| Crystal | System | Method | Lowest Wiberg bond order from Co to the ligand's alcohol OH | Highest Wiberg bond order from Co to the ligand's alcohol OH | Co–ligand Wiberg bond order (amine N donor) | Lowest Co–OH2 Wiberg bond index | max. WBI(Co–OH2) |
|---|---|---|---|---|---|---|---|
| aqueous [Co(C6H15NO3)(H2O)2]²⁺ ion | distorted octahedral, quartet, ligand bound by 3 alcohol OH and 1 amine N, protonated at coordinated alcohol O ×3; ligand, in any protonation state: triethanolamine | ωB97M-V/SMD//B3LYP-D4 with no outer waters | 0.15 | 0.17 | 0.19 | 0.13 | 0.17 |